Crystal & Space group & System & Method & Result \\
\hline
orthorhombic Mg$_{2}$GaSbN$_{4}$ & Pmn2$_{1}$, no. 31 & at T = 300 K & DFT-r2SCAN & κ$_{ph}$ 63 W/mK; lattice thermal conductivity κ$_{l}$ in the absence of isotopic disorder 66 W/mK; lattice thermal conductivity at a crystallite size of 100 nm 20 W/mK; phonon thermal diffusivity D$_{ph}$ 27 mm²/s; volumetric specific heat at constant volume 2.30 MJ/(m³ K); heat-capacity-weighted anharmonic linewidth (% of frequency) 0.43 \\
triclinic CuNi$_{9}$O$_{10}$ & P$\bar{1}$, no. 2 & at T = 600 K & r²SCAN+U & κ$_{ph}$ 5.9 W/mK; lattice thermal conductivity κ$_{l}$ in the absence of isotopic disorder 5.9 W/mK; lattice thermal conductivity at a crystallite size of 100 nm 4.8 W/mK; phonon thermal diffusivity D$_{ph}$ 1.4 mm²/s; volumetric specific heat at constant volume 4.27 MJ/(m³ K); heat-capacity-weighted anharmonic linewidth (% of frequency) 5.0 \\
orthorhombic Ba$_{3}$AlS$_{4}$Br & Pnma, no. 62 & at T = 300 K & r²SCAN+rVV10 & κ$_{ph}$ 0.87 W/mK; lattice thermal conductivity κ$_{l}$ in the absence of isotopic disorder 0.88 W/mK; lattice thermal conductivity at a crystallite size of 100 nm 0.71 W/mK; phonon thermal diffusivity D$_{ph}$ 0.63 mm²/s; volumetric specific heat at constant volume 1.37 MJ/(m³ K); heat-capacity-weighted anharmonic linewidth (% of frequency) 3.5 \\
orthorhombic CaGa$_{2}$S$_{4}$ & Cccm, no. 66 & at T = 600 K & DFT-r2SCAN & κ$_{ph}$ ∥ a 2.7 W/mK; κ$_{ph}$ ∥ b 1.0 W/mK; c-axis lattice thermal conductivity 1.0 W/mK \\